Within PBEsol on rescaled r2SCAN geometries, decohesion at a (111) layer of chromium atoms substituting for iridium in iridium (space group Fm3̄m) (3.91 Cr per nm² or 1 per 4 primitive cells of the plane, neutral cell, cut between atomic planes 2.22 Å apart) (remark: the same calculation in r2SCAN missed its lab check) is found to have a relaxed ΔW_sep per Cr atom (bulk-to-surface E_seg, negative if embrittling) of 0.51 eV and a relative change in relaxed cleavage energy compared with the pristine crystal of 6.1 %.